| formula | symmetry | method | remark | enthalpy of mixing ΔH_mix from the Immm end members CaO₂ and CaS₂ [meV per atom] |
|---|---|---|---|---|
| CaSO | Imm2 | HISS | doubtful: the cell and its end members may not have kept one structure | -89.58 |